Calculations on BaMn4FeGe2Sb (space group P4/mmm) with DFT (r2SCAN) yield a crystallographic density D_x of 6.30 g/cc, a ΔE vs. competing phases of 73 meV per atom, a cohesive energy of the solid of 3.67 eV atom⁻¹ and a DOS(E_F) of 0.20 per eV per atom.

With r²SCAN+rVV10, we obtain for CN2Sn (space group No. 166) a crystallographic density D_x of 4.13 g/cc, a ΔE vs. competing phases of 241 meV per atom and a cohesive energy of the solid of 4.97 eV atom⁻¹.

With DFT (r2SCAN), we obtain for LiCaZnSiC6 (space group P-3m1) a crystallographic density D_x of 2.92 g/cc, a ΔE vs. competing phases of 12 meV per atom, a cohesive energy of the solid of 5.72 eV atom⁻¹ and a DOS(E_F) of 0.17 per eV per atom.

With r²SCAN+U, we obtain for perovskite FeMn2O6Sb a crystallographic density D_x of 5.88 g/cc and a ΔE vs. competing phases of 40 meV per atom. Experiment gives FeMn2O6Sb (ilmenite type, R-3) a density of 5.63 g/cm³.

With DFT (r2SCAN), we obtain for Zr13N15 (space group C2/m) a crystallographic density D_x of 6.36 g/cc, a ΔE vs. competing phases of 44 meV per atom, a cohesive energy of the solid of 7.04 eV atom⁻¹ and a DOS(E_F) of 0.18 per eV per atom.

Calculations on Rh2ZnGa (space group Fm-3m) with DFT (r2SCAN) yield a crystallographic density D_x of 10.61 g/cc, a ΔE vs. competing phases of -15 meV per atom, a cohesive energy of the solid of 4.47 eV atom⁻¹ and a DOS(E_F) of 0.27 per eV per atom.

Calculations on Bi2C2Zr3 (space group No. 166) with DFT (r2SCAN) yield a crystallographic density D_x of 8.38 g/cc, a ΔE vs. competing phases of -34 meV per atom, a cohesive energy of the solid of 6.05 eV atom⁻¹ and a DOS(E_F) of 0.22 per eV per atom.

With DFT (r2SCAN), we obtain for Co2Cu2Pt5 (space group No. 164) a crystallographic density D_x of 16.40 g/cc, a ΔE vs. competing phases of 61 meV per atom, a cohesive energy of the solid of 5.18 eV atom⁻¹ and a DOS(E_F) of 0.65 per eV per atom.

With DFT (r2SCAN), we obtain for Ta6In3C4 (space group P-3m1) a crystallographic density D_x of 12.57 g/cc, a ΔE vs. competing phases of 13 meV per atom, a cohesive energy of the solid of 7.10 eV atom⁻¹ and a DOS(E_F) of 0.23 per eV per atom.

With DFT (r2SCAN), we obtain for C3HfTa2 (space group No. 193) a crystallographic density D_x of 13.88 g/cc, a ΔE vs. competing phases of 48 meV per atom, a cohesive energy of the solid of 8.32 eV atom⁻¹ and a DOS(E_F) of 0.43 per eV per atom.

Calculations on Ba2Cs2HfNb2O10 (space group No. 139) with DFT (r2SCAN) yield a crystallographic density D_x of 6.50 g/cc, a ΔE vs. competing phases of 6 meV per atom and a cohesive energy of the solid of 6.19 eV atom⁻¹.

With DFT (r2SCAN), we obtain for CsCuZnTe2 (space group I-4m2) a crystallographic density D_x of 5.71 g/cc and a cohesive energy of the solid of 2.79 eV atom⁻¹.

With r²SCAN+rVV10, we obtain for CdIn2Sn2Se2S6 (space group Imm2) a crystallographic density D_x of 4.97 g/cc, a ΔE vs. competing phases of 21 meV per atom and a cohesive energy of the solid of 3.52 eV atom⁻¹.

Calculations on As2Mg2Sr (space group No. 62) with DFT (r2SCAN) yield a crystallographic density D_x of 3.80 g/cc, a ΔE vs. competing phases of 98 meV per atom and a cohesive energy of the solid of 3.25 eV atom⁻¹.

Calculations on HfNa6S9Sn2 (space group No. 12) with r²SCAN+rVV10 yield a crystallographic density D_x of 3.76 g/cc, a ΔE vs. competing phases of 6 meV per atom and a cohesive energy of the solid of 3.94 eV atom⁻¹.

With DFT (r2SCAN), we obtain for SnTe2 (space group P-3m1) a crystallographic density D_x of 6.20 g/cc, a ΔE vs. competing phases of 25 meV per atom, a cohesive energy of the solid of 2.76 eV atom⁻¹ and a DOS(E_F) of 0.36 per eV per atom.

With r²SCAN+rVV10, we obtain for 4H-InN (space group P63mc) a crystallographic density D_x of 6.91 g/cc, a ΔE vs. competing phases of 7 meV per atom and a cohesive energy of the solid of 3.85 eV atom⁻¹. Experiment gives InN (hexagonal, P63mc) a density of 6.88 g/cm³ (298 K). Experiment gives InN (wurtzite, P63mc) a cohesive energy of 3.99 eV per atom.

Calculations on PdSc2Te2 (space group No. 164) with r²SCAN+rVV10 yield a crystallographic density D_x of 5.46 g/cc, a ΔE vs. competing phases of 438 meV per atom, a cohesive energy of the solid of 4.43 eV atom⁻¹ and a DOS(E_F) of 0.39 per eV per atom.

With r²SCAN+rVV10, we obtain for B4TbZr (space group No. 191) a crystallographic density D_x of 7.29 g/cc and a DOS(E_F) of 0.218 per eV per atom.

Calculations on NNi3Pt (space group No. 221) with DFT-PBEsol yield a crystallographic density D_x of 12.16 g/cc, a ΔE vs. competing phases of 19 meV per atom and a DOS(E_F) of 1.39 per eV per atom.

Calculations on AgMoO56Ti15Y15 (space group No. 166) with DFT (r2SCAN) yield a crystallographic density D_x of 5.05 g/cc, a ΔE vs. competing phases of 17 meV per atom and a cohesive energy of the solid of 6.92 eV atom⁻¹.

With DFT (r2SCAN), we obtain for Fr2Si4O9 (space group P63/m) a crystallographic density D_x of 5.70 g/cc and a ΔE vs. competing phases of 43 meV per atom.

Calculations on β-Sn with r²SCAN+rVV10 yield a crystallographic density D_x of 7.26 g/cc, a cohesive energy of the solid of 3.39 eV atom⁻¹ and a DOS(E_F) of 0.429 per eV per atom. Measurements on it find a density of 7.304 g/cm³ (white, 293.15 K) and a cohesive energy of 3.14 eV per atom (tetragonal).

Calculations on Bi2Ni5Co4S8 (space group C2/m) with r²SCAN+rVV10 yield a crystallographic density D_x of 7.08 g/cc, a ΔE vs. competing phases of 82 meV per atom, a cohesive energy of the solid of 4.27 eV atom⁻¹ and a DOS(E_F) of 0.35 per eV per atom.

Calculations on Zr2Si2Te4Se3 (space group P-1) with r²SCAN+rVV10 yield a crystallographic density D_x of 4.73 g/cc and a cohesive energy of the solid of 4.38 eV atom⁻¹.

Calculations on Mg3Si2Y4 (space group No. 10) with DFT (r2SCAN) yield a crystallographic density D_x of 3.58 g/cc, a ΔE vs. competing phases of 124 meV per atom, a cohesive energy of the solid of 3.82 eV atom⁻¹ and a DOS(E_F) of 0.58 per eV per atom.

With DFT (r2SCAN), we obtain for Gd3H8Lu4O8Sc (space group No. 1) a crystallographic density D_x of 7.08 g/cc, a ΔE vs. competing phases of 65 meV per atom and a cohesive energy of the solid of 5.50 eV atom⁻¹.

With PBE0, we obtain for Ba7Ca8NiO32 (space group No. 1) a crystallographic density D_x of 4.30 g/cc and a ΔE vs. competing phases of 101 meV per atom.

Calculations on O9Sr3W2 (space group No. 15) with DFT (r2SCAN) yield a crystallographic density D_x of 7.10 g/cc, a ΔE vs. competing phases of 20 meV per atom and a cohesive energy of the solid of 6.27 eV atom⁻¹.

With DFT (r2SCAN), we obtain for Al39Ti19Zr2 (space group No. 25) a crystallographic density D_x of 3.71 g/cc, a ΔE vs. competing phases of 19 meV per atom, a cohesive energy of the solid of 4.47 eV atom⁻¹ and a DOS(E_F) of 0.36 per eV per atom.

With r²SCAN+rVV10, we obtain for CaY3Sb4S12 (space group Pm) a crystallographic density D_x of 4.31 g/cc, a ΔE vs. competing phases of 73 meV per atom, a cohesive energy of the solid of 4.41 eV atom⁻¹ and a DOS(E_F) of 0.20 per eV per atom.

Calculations on alpha-Ni2P2Th with DFT (r2SCAN) yield a crystallographic density D_x of 8.62 g/cc, a ΔE vs. competing phases of -56 meV per atom, a cohesive energy of the solid of 5.52 eV atom⁻¹ and a DOS(E_F) of 0.48 per eV per atom.